* ScAlN2 in C2/m: SevenNet-0 (machine-learned potential) volume 11.7 Å³/atom
* CsKF2 in P4/mmm: GGA-PBEsol volume 23.3 Å³/atom
* CoAg in P63/mmc, spins alternating (0001) planes: GGA-PBE net moment 0.00 μB/atom
* Ti4WC5 in R-3m: GGA-PBEsol (remark: doubtful: it includes the strain energy of another functional's geometry) energy of formation -0.81 eV/atom
* Hf3ZrO8 in Cmmm: GGA-PBEsol lowest optical phonon at the zone centre (negative if imaginary) -211.4 cm⁻¹
* PtAu in P-6m2: MACE-MPA-0 (machine-learned potential) energy of formation 0.06 eV/atom
* MgCd3O4 in P3m1: MACE-MPA-0 (machine-learned potential) energy of formation -1.51 eV/atom
* InAl2P2Sb in P3m1, keeping the InAl2P2As lattice: GGA-PBEsol (remark: without LO-TO splitting) top optical phonon 464 cm-1